| Formula | Space group | Case | Theory | Remark | Result |
|---|---|---|---|---|---|
| monoclinic Bi2Ni | C2/m | - | hybrid DFT (HSE06) | - | frequency of the lowest Γ-point optical mode (negative values denote imaginary frequencies) 54.89 cm⁻¹ |
| Y2Zr2PbSb | Imma | - | HSE12s | - | DOS within ~0.4 eV of EF 0.628 states/eV per atom |
| rhombohedral BiCd2YO6 | R3 | - | r2SCAN+rVV10 | - | calculated bandgap energy 1.64 eV |
| tetragonal Ga4BP5 | I-4m2 | - | MGGAC | - | electron effective mass m* 0.43 m_0 |
| orthorhombic ZrSe2 (zirconium diselenide) | Pbca | - | MACE-MPA-0 (machine-learned potential) | - | frequency of the lowest Γ-point optical mode (negative values denote imaginary frequencies) 48.90 cm⁻¹ |
| hexagonal Zn3Pt2Sc | P6/mmm | (0001) biaxial strain, ε = +0.5% | N12 | - | calculated bandgap energy 0.00 eV |
| monoclinic HgZnCd4Se6 | Cm | - | hybrid DFT (HSE06) | - | electron effective mass m* 0.09 m_0 |
| tetragonal Pb2GeTe2F2 | P-4m2 | - | rSCAN | doubtful: it includes the strain energy of another functional's geometry | formation energy per atom -1.12 eV/atom |
| MgGeO3 | P21/m | +3.6% biaxial strain in the (001) plane, other dimensions held | rVV10 | - | frequency of the lowest Γ-point optical mode (negative values denote imaginary frequencies) 80.43 cm⁻¹ |
| pyrite palladium diselenide | - | (001) biaxial strain, ε = +1.5% | PET-OMAD-S (machine-learned potential) | - | strain energy Es 2.270 meV/atom; ⟨σ∥⟩ (tension positive) 1.344 GPa |
| Zn5Se2Te3 | R3m | - | DFT (r2SCAN) | - | frequency of the lowest Γ-point optical mode (negative values denote imaginary frequencies) 32.53 cm⁻¹ |
| cubic PtZrBa2O6 | Fm-3m | - | DFT (PBEsol) | - | polarization-averaged long-wavelength refractive index 2.456; birefringence (ne − no) 0.000 |